Simulation summary

[PBEsol] LaScSb (No. 139): density of states within about 0.2 eV of the Fermi level = 1.469 states/eV per atom, shear modulus (Hill average) = 32.16 GPa, Young's modulus (Hill average) = 83.34 GPa, elastic constant C11 = 101.7 GPa, elastic constant C12 = 54.54 GPa, elastic constant C13 = 43.39 GPa
[TM] CuHg2AlSe2S2 (Fmm2): formation energy = -0.37 eV/atom
[PBEsol] RbInS2 (No. 140): formation energy = -0.95 eV/atom
[LDA] KNaLiP (No. 160): formation energy = -0.46 eV/atom